Simulation summary

With r²SCAN+rVV10, we obtain for I-42d ZnGeP2(101) on Pmc21 AlInN2(100) [wurtzite (11-20)] a work per unit area to separate the interface into two free surfaces of 1.63 J/m2, a minimum distance across the interface d_min of 1.69 angstrom and an interfacial dipole of 0.84 eV.
With HSE06 + SOC, we obtain for the InAlP (In content 31.25%)–GaAs heterointerface (substrate: In0.5625Ga0.4375P(001)) an Ec(GaAs) - Ec(In0.3125Al0.6875P) of -0.036 eV, an Ev(In0.3125Al0.6875P) - Ev(GaAs) of -0.766 eV, a calculated bandgap of In0.3125Al0.6875P of 2.017 eV and a calculated bandgap of GaAs of 1.215 eV.
With r²SCAN+rVV10 with HSE06 band edges, we obtain for a R-3m KLaTe2 (10-14)/I4/mmm Ba2ZnN2 (001) junction an Ev(KLaTe2) - Ev(Ba2ZnN2) of -1.22 eV and an Ec(KLaTe2) - Ec(Ba2ZnN2) of -0.44 eV.
With r²SCAN+rVV10, we obtain for R-3m CuInO2 (01-12) grown on P42/mmc PtS (110) a work per unit area to separate the interface into two free surfaces of 0.83 J/m2, a minimum distance across the interface d_min of 2.63 angstrom and an interfacial dipole of -0.72 eV.
With r²SCAN+rVV10, we obtain for R-3m AgScO2 (01-12) grown on P42/mnm GeO2 (100) a work per unit area to separate the interface into two free surfaces of 0.81 J/m2, a minimum distance across the interface d_min of 1.79 angstrom and an interfacial dipole of -1.17 eV.
With r²SCAN+rVV10, we obtain for R-3m Sr3V2O8 (0001) grown on P63/mmc MgMoN2 (0001) a work per unit area to separate the interface into two free surfaces of 2.21 J/m2, a minimum distance across the interface d_min of 2.09 angstrom and an interfacial dipole of -2.39 eV.
With r²SCAN+rVV10 with HSE06 band edges, we obtain for P-4m2 AlInAs2(112) [zincblende (110)] on Ia-3d Y3Al5O12(110) an Ev(AlInAs2) - Ev(Y3Al5O12) of 3.41 eV and an Ec(AlInAs2) - Ec(Y3Al5O12) of -1.44 eV.
With DFT-r2SCAN, we obtain for TaPt3 in contact with 6H-SiC (0001) an interfacial energy of 1.28 J/m2.